| Crystal | Functional | d_min(C–Mo), adsorbate C to surface Mo [Å] | Length of the longest C-H bond within the adsorbed species [Å] | Longest C–C bond in the adsorbed species [Å] |
|---|---|---|---|---|
| CH2CCH adsorbed on the Mo(110) surface | rev-vdW-DF2 | 2.13 | 1.10 | 1.44 |